Calculated properties

Calculations on the reaction N-H* + Ru(EtCp)2 → N-Ru(EtCp)* + EtCpH (Ru(EtCp)2 = bis(ethylcyclopentadienyl)ruthenium) at a full inhibitor layer of trichloro(propyl)silane (bound by Si(nPr)Cl3 + H* → SiC3H7Cl2* + HCl; 2.6 per nm²), less one molecule per cell, on amorphous Si3N4 with 4.3×10¹⁴ cm⁻² NH2 and 4.3×10¹⁴ cm⁻² NH (cell footprint 1.16 nm², gas pressure set to 10 Pa) with transition-state theory on rev-vdW-DF2//r²SCAN+rVV10 (remark: not checked against measurements; its edge-sharing tetrahedra may be unusually reactive; one patch of a glass that a learned potential made; the slab has a lower form; with estimated vibrations) yield a Arrhenius activation energy of the reaction from the adsorbed state (250 °C) of 3.59 eV, a log10 of the rate constant of the reaction from the adsorbed state in s⁻¹ (250 °C) of -21.6, a log10 of the reverse rate constant in s⁻¹ (250 °C) of 6.4 and a log10 of the reaction probability per collision (250 °C) of -34.5. Calculations on the reaction O-H* + MoOCl4 → O-MoOCl3* + HCl at a full inhibitor layer of bis(dimethylamino)dimethylsilane (bound by SiMe2(NMe2)2 + H* → SiC4H12N* + C2H7N; 2.1 per nm²), less one molecule per cell, on amorphous SiO2 with 4.1 OH/nm² (cell footprint 1.45 nm², gas pressure set to 10 Pa) with transition-state theory on optB88-vdW//r²SCAN+rVV10 (remark: not checked against measurements; one patch of a glass that a learned potential made; the adsorbed precursor is ionized, so this holds only at about one per cell; the reference layer relaxed to a lower form; the slab has a lower form; with estimated vibrations) yield a Arrhenius activation energy of the reaction from the adsorbed state (400 °C) of 0.96 eV and a log10 of the rate constant of the reaction from the adsorbed state in s⁻¹ (400 °C) of 5.8. With transition-state theory on rev-vdW-DF2//r²SCAN+rVV10, we obtain for the reaction HfCl4 → HfCl3* + Cl* at a full inhibitor layer of 2,2,6,6-tetramethyl-3,5-heptanedione (enol) (bound by Hthd → C11H19O2* + ½ H2; 1.9 per nm²), less one molecule per cell, on bare Ru(0001) (1.57 nm² cell, gas at 10 Pa) (remark: not checked against measurements; with estimated vibrations) a Arrhenius activation energy of the reaction from the adsorbed state (250 °C) of 0.19 eV, a log10 of the rate constant of the reaction from the adsorbed state in s⁻¹ (250 °C) of 11.3, a log10 of the reverse rate constant in s⁻¹ (250 °C) of 11.4 and a log10 of the forward rate per site in s⁻¹, ignoring the reverse reaction (250 °C) of 4.1. With transition-state theory on optB88-vdW//r²SCAN+rVV10, we obtain for the reaction HfCp2Cl2 → Hf(C5H5)2Cl* + Cl* (HfCp2Cl2 = dichlorobis(cyclopentadienyl)hafnium) at a full inhibitor layer of acetylacetone (enol) (bound by Hacac → C5H7O2* + ½ H2; 2.7 per nm²) on clean tungsten (110) surface (cell footprint 1.48 nm², gas pressure set to 10 Pa) (remark: not checked against measurements; other bonds change too; the inhibitors move aside, over an unknown barrier; with estimated vibrations) a Arrhenius activation energy of the reaction from the adsorbed state (250 °C) of 0.47 eV, a log10 of the rate constant of the reaction from the adsorbed state in s⁻¹ (250 °C) of 7.5 and a log10 of the forward rate per site in s⁻¹, ignoring the reverse reaction (250 °C) of -0.9. With transition-state theory on rev-vdW-DF2//r²SCAN+rVV10, we obtain for the reaction Ru(EtCp)(dmpd) → Ru(EtCp)* + dmpd* (Ru(EtCp)(dmpd) = (2,4-dimethylpentadienyl)(ethylcyclopentadienyl)ruthenium) at a full inhibitor layer of bis(dimethylamino)dimethylsilane (bound by SiMe2(NMe2)2 → SiC4H12N* + C2H6N*; 1.1 per nm²), less one molecule per cell, on bare TiN(100) surface (cell footprint 1.78 nm², gas pressure set to 10 Pa) (remark: not checked against measurements; from a constrained structure, not a true saddle; its electronic state is in doubt; with estimated vibrations) a Arrhenius activation energy of the reaction from the adsorbed state (250 °C) of 2.45 eV and a log10 of the rate constant of the reaction from the adsorbed state in s⁻¹ (250 °C) of -10.1.